DFT results

r²SCAN ΔSCF gives the metal atom (of those within 4 Å) whose 1s level changes most at interstitial H (charge +1) in amorphous In-Ga-Zn oxide (In:Ga:Zn = 5:1:6) (remark: not checked against measurements; a learned potential made the glass; some sites include a lasting rearrangement of the glass) a 1σ spread of the In 3d core-level binding-energy shift over 13 sites where that atom is In of 0.28 eV.